According to HSE06, a Si vacancy with added H near the interface of SiO2 on Si(001) (model 2) (2.7 Å deep in Si, measured from interface 1) (remark: one site in one model; one charge is only metastable; this method missed its lab check) has a trap energy ET − EV for the +1/0 transition, referenced to the Si valence band of -0.02 eV.